Simulation summary

[ωB97M-V//ωB97X-D3(BJ)] gaseous CF3C(O)CHCO (remark: not checked against measurements): adiabatic EA = 1.17 eV
[r2SCAN] amorphous In-Ga-Zn oxide (In:Ga:Zn = 1:3:2), Zn atom (bonded to 4 O; 2.24 Å from the defect) at interstitial H (charge +1; as a hydroxyl; nearest metals Zn at 2.2 Å, Zn at 2.4 Å, Ga at 2.4 Å, Zn at 2.5 Å and Zn at 2.5 Å) (remark: such values missed their lab check; a learned potential made the glass): zinc-67 quadrupolar coupling C_Q = 36.1 MHz, electric field gradient asymmetry parameter = 0.30
[ωB97M-V//ωB97X-D3(BJ)] gaseous Ge(NH2)3, name: triamidogermanium: N 2p contribution to the hole orbital after ionisation without geometry relaxation = 43 %, Ge 4p contribution to the hole orbital after ionisation without geometry relaxation = 30 %, Ge 4s contribution to the hole orbital after ionisation without geometry relaxation = 20 %, residual weight of the vertically ionized orbital after projecting out the occupied free-atom shells = 4 %, root-mean-square radius of the orbital emptied on vertical ionisation = 1.9 Å
[r2SCAN] B_i in a stack of amorphous SiO2 between Ru(0001) electrodes at 1.1 excess O per square nanometre, d = 1.4 Å from the electrode's outermost plane, interface 1, 10.5×10¹³ cm^-2 (remark: one site in one model; not checked against measurements): formation energy at the electrode's Fermi level (against α-rhombohedral B) = -1.35 eV
[ωB97X-D3(BJ)] metathesis reaction Rh(CH2CHCH2)(CO)2 + AlH3 → RhH(CO)2 + AlH2(CH2CHCH2) in the gas phase: R_Rh–C (reacting bond in reactant 1) = 2.17 Å, Rh–C Mayer bond order in the first reactant (reacting bond) = 1.51, Rh Hirshfeld charge (first reactant) = 0.16 e, r(Al-H) for the reacting bond of reactant 2 = 1.59 Å, second-reactant Mayer bond order for the Al–H bond that undergoes reaction = 0.95, Hirshfeld charge of the aluminum atom in the second reactant = 0.49 e
[PBEsol] metallic rhodium (Rh) in Fm-3m, cubic, C_{i} diffusion, path: the lowest for long-range travel (remark: this method missed its lab check): migration volume ΔVm = ∂Em/∂P = 2.8 Å3, lowest slope of migration energy vs. tensile biaxial strain in the (111) plane among hop orientations = -250 meV/%, dE_m/dε for in-plane biaxial strain, (111) plane (ε > 0 in tension, max. over orientations) = -17 meV/%, strain derivative of the migration barrier for uniaxial stress along [100] (tensile strain positive) = -20 meV/%
[PBE0-D3(BJ)//ωB97X-D3(BJ)] gas-phase reaction Al(CH3)3 + Si(OH)(CH3)(OSiH3)2 → Al(OSi(CH3)(OSiH3)2)(CH3)2 + CH4, second reactant: a molecular model of a silanol beside a methyl; surface modeled: a low-k organosilicate (remark: not checked against measurements): enthalpy barrier at 298 K with respect to the free reactants on the singlet potential energy surface = -41.0 kJ mol⁻¹
[CCSD(T)//ωB97X-D3(BJ)] gas-phase dissociative ionization e⁻ + GeMe3Cl → GeMe2Cl + CH3⁺ + 2 e⁻ (remark: not checked against measurements): thermodynamic threshold energy at 0 K = 13.28 eV